Simulation summary

1. tetragonal ZrHf$_{3}$C$_{4}$ [P4/mmm, No. 123], (110)-oriented surface, d$_{slab}$ = 11.6 Å: r²SCAN average nearest-neighbour interatomic distance 2.281 angstrom, geometric slab thickness excluding atomic radii 9.338 angstrom, shortest interatomic contact 2.221 angstrom
2. monoclinic HfMoSn3Se10 [Cm, No. 8], freestanding sheet, thickness 1 layer: r2SCAN+rVV10 average nearest-neighbour interatomic distance 2.635 angstrom, vertical height h between the lowest and highest atoms 3.564 angstrom, unit-cell parameter a 3.706 angstrom, cell length b 32.64 angstrom
3. triclinic Ba$_{2}$Se$_{3}$ [P$\bar{1}$, No. 2], (001)-oriented surface, d$_{slab}$ = 6.5 Å: r²SCAN average nearest-neighbour interatomic distance 2.927 angstrom, geometric slab thickness excluding atomic radii 3.552 angstrom, shortest interatomic contact 2.737 angstrom
4. rhombohedral ZnAu$_{4}$ [R$\bar{3}$m, No. 166], (10$\bar{1}$1)-oriented surface, d$_{slab}$ = 7.5 Å: r²SCAN average nearest-neighbour interatomic distance 2.661 angstrom, geometric slab thickness excluding atomic radii 6.353 angstrom, shortest interatomic contact 2.557 angstrom
5. tetragonal Ti$_{4}$CO [I4$_{1}$md, No. 109], (110)-oriented surface, d$_{slab}$ = 4.9 Å: r²SCAN average nearest-neighbour interatomic distance 2.027 angstrom, geometric slab thickness excluding atomic radii 3.761 angstrom, shortest interatomic contact 1.964 angstrom
6. rhombohedral In$_{4}$AuSb [R$\bar{3}$m, No. 166], (11$\bar{2}$0)-oriented surface, d$_{slab}$ = 4.6 Å: r²SCAN average nearest-neighbour interatomic distance 2.882 angstrom, geometric slab thickness excluding atomic radii 3.235 angstrom, shortest interatomic contact 2.741 angstrom
7. rhombohedral Nb$_{3}$N$_{2}$ [R$\bar{3}$c, No. 167], (10$\bar{1}$1)-oriented surface, d$_{slab}$ = 4.3 Å: r²SCAN average nearest-neighbour interatomic distance 2.052 angstrom, geometric slab thickness excluding atomic radii 3.022 angstrom, shortest interatomic contact 2.000 angstrom
8. GdSI [Pmmn], sheet, 2 layers: rVV10 average nearest-neighbour interatomic distance 2.867 angstrom, vertical height h between the lowest and highest atoms 15.90 angstrom, average interlayer distance d 9.088 angstrom
9. monoclinic AsP$_{3}$ [Pm, No. 6], freestanding sheet, layer count 4: r2SCAN+D3(BJ) average nearest-neighbour interatomic distance 2.278 angstrom, vertical height h between the lowest and highest atoms 13.57 angstrom
10. tetragonal Al$_{2}$AgCo [I$\bar{4}$m2, No. 119], (100)-oriented surface, d$_{slab}$ = 11.0 Å: r²SCAN average nearest-neighbour interatomic distance 2.457 angstrom, geometric slab thickness excluding atomic radii 10.27 angstrom, shortest interatomic contact 2.289 angstrom
11. tetragonal CuZr$_{4}$Sc [P4/mmm, No. 123], (110)-oriented surface, d$_{slab}$ = 6.7 Å: r²SCAN average nearest-neighbour interatomic distance 2.906 angstrom, geometric slab thickness excluding atomic radii 4.470 angstrom, shortest interatomic contact 2.752 angstrom
12. monoclinic Al$_{5}$Ni$_{2}$Co$_{2}$Ru [Cm, No. 8], (11$\bar{2}$0)-oriented surface, d$_{slab}$ = 8.1 Å: r²SCAN average nearest-neighbour interatomic distance 2.453 angstrom, geometric slab thickness excluding atomic radii 6.219 angstrom, shortest interatomic contact 2.404 angstrom
13. orthorhombic barium monosilicide [Pnma, No. 62], (010)-oriented surface, d$_{slab}$ = 6.1 Å: PBEsol average nearest-neighbour interatomic distance 2.861 angstrom, geometric slab thickness excluding atomic radii 4.535 angstrom, shortest interatomic contact 2.361 angstrom
14. NbNi [P4/mmm], (110) surface, 9.6 Å film: r²SCAN average nearest-neighbour interatomic distance 2.618 angstrom, geometric slab thickness excluding atomic radii 7.749 angstrom, shortest interatomic contact 2.558 angstrom
15. monoclinic Ga$_{4}$In$_{2}$Te$_{5}$Se [Cm, No. 8], freestanding sheet, 1 monolayer: r2SCAN+D3(BJ) average nearest-neighbour interatomic distance 2.600 angstrom, vertical height h between the lowest and highest atoms 5.396 angstrom, unit-cell parameter a 4.110 angstrom, cell length b 24.05 angstrom
16. AlRh$_{5}$, slab model of the (101) surface, slab thickness ca. 11 Å, Miller indices {331} in the underlying cubic lattice, Cu substitution at the outermost Rh positions: PBEsol average nearest-neighbour interatomic distance 2.551 angstrom, vertical height h between the lowest and highest atoms 9.389 angstrom, shortest interatomic distance between a substituted site and the remainder of the film 2.540 angstrom
17. tetragonal CrLi$_{2}$NaO$_{4}$ [I$\bar{4}$2m, No. 121], (100)-oriented surface, d$_{slab}$ = 5.0 Å: r²SCAN average nearest-neighbour interatomic distance 1.843 angstrom, geometric slab thickness excluding atomic radii 4.161 angstrom, shortest interatomic contact 1.663 angstrom
18. MgHgO2 [C2/c], (001) surface, 10.7 Å film: HSE06 average nearest-neighbour interatomic distance 2.001 angstrom, geometric slab thickness excluding atomic radii 8.578 angstrom, shortest interatomic contact 1.982 angstrom
19. rhombohedral Cd$_{3}$Mg$_{2}$S$_{4}$Te [R3m, No. 160], (11$\bar{2}$0)-oriented surface, d$_{slab}$ = 8.3 Å: HSE06 average nearest-neighbour interatomic distance 2.476 angstrom, geometric slab thickness excluding atomic radii 7.420 angstrom, shortest interatomic contact 2.376 angstrom
20. orthorhombic Hg$_{4}$CdTe$_{5}$ [Imm2, No. 44], (100)-oriented surface, d$_{slab}$ = 6.9 Å: r²SCAN average nearest-neighbour interatomic distance 2.793 angstrom, geometric slab thickness excluding atomic radii 5.045 angstrom, shortest interatomic contact 2.774 angstrom
21. SrCoNiP2 [I-4m2], (100) surface, 7.6 Å film: PBEsol average nearest-neighbour interatomic distance 2.339 angstrom, geometric slab thickness excluding atomic radii 6.102 angstrom, shortest interatomic contact 2.103 angstrom
22. monoclinic TaLaN$_{2}$O [P2$_{1}$/m, No. 11], (010)-oriented surface, d$_{slab}$ = 7.8 Å: HSE06 average nearest-neighbour interatomic distance 1.972 angstrom, geometric slab thickness excluding atomic radii 5.943 angstrom, shortest interatomic contact 1.827 angstrom
23. monoclinic GaInNAs [Cm, No. 8], (010)-oriented surface, d$_{slab}$ = 3.7 Å: r²SCAN average nearest-neighbour interatomic distance 2.046 angstrom, geometric slab thickness excluding atomic radii 3.505 angstrom, shortest interatomic contact 1.846 angstrom
24. tetragonal PtNb$_{2}$ [I4/mcm, No. 140], (101)-oriented surface, d$_{slab}$ = 10.0 Å: r²SCAN average nearest-neighbour interatomic distance 2.645 angstrom, geometric slab thickness excluding atomic radii 8.430 angstrom, shortest interatomic contact 2.586 angstrom
25. tetragonal HfAu [P4/nmm, No. 129], (001)-oriented surface, d$_{slab}$ = 12.5 Å: r²SCAN average nearest-neighbour interatomic distance 2.808 angstrom, geometric slab thickness excluding atomic radii 10.54 angstrom, shortest interatomic contact 2.755 angstrom
26. orthorhombic Zn$_{2}$Pd$_{5}$Si [Pbam, No. 55], (100)-oriented surface, d$_{slab}$ = 5.4 Å: r²SCAN average nearest-neighbour interatomic distance 2.450 angstrom, geometric slab thickness excluding atomic radii 4.399 angstrom, shortest interatomic contact 2.382 angstrom
27. Co$_{2}$MoTi$_{3}$, slab model of the (101) surface, slab thickness ca. 9 Å, Miller indices {310} in the underlying cubic lattice, Rh substitution at the outermost Co positions: PBEsol average nearest-neighbour interatomic distance 2.513 angstrom, vertical height h between the lowest and highest atoms 7.377 angstrom, shortest interatomic distance between a substituted site and the remainder of the film 2.458 angstrom
28. rhombohedral chromium aluminium carbide [R3m, No. 160], (11$\bar{2}$0)-oriented surface, d$_{slab}$ = 5.6 Å: PBEsol average nearest-neighbour interatomic distance 2.052 angstrom, geometric slab thickness excluding atomic radii 4.317 angstrom, shortest interatomic contact 1.864 angstrom
29. monoclinic ZnNaKSe$_{2}$ [C2/c, No. 15], (001)-oriented surface, d$_{slab}$ = 5.4 Å: HSE06 average nearest-neighbour interatomic distance 2.639 angstrom, geometric slab thickness excluding atomic radii 3.632 angstrom, shortest interatomic contact 2.296 angstrom
30. tetragonal In$_{2}$Ti$_{5}$Sb [I4/mmm, No. 139], (100)-oriented surface, d$_{slab}$ = 8.3 Å: r²SCAN average nearest-neighbour interatomic distance 2.844 angstrom, geometric slab thickness excluding atomic radii 6.676 angstrom, shortest interatomic contact 2.766 angstrom
31. Ti3Nb2Al2 [R-3m], (0001) surface, 20.0 Å film: r²SCAN average nearest-neighbour interatomic distance 2.653 angstrom, geometric slab thickness excluding atomic radii 18.64 angstrom, shortest interatomic contact 2.543 angstrom
32. Fr2NbSeBr5 [I4mm], (100) surface, 11.3 Å film: HSE06 average nearest-neighbour interatomic distance 2.810 angstrom, geometric slab thickness excluding atomic radii 11.38 angstrom, shortest interatomic contact 2.300 angstrom